DFT results

- rhombohedral ZnGa2S4 (zinc thiogallate) in R-3m, two-dimensional structure, number of layers: 2: r2SCAN+D3(BJ) EA 3.81 eV
- rhombohedral ScSbSeTe2 in R3m: LDA volume per atom 27.5 Å3/atom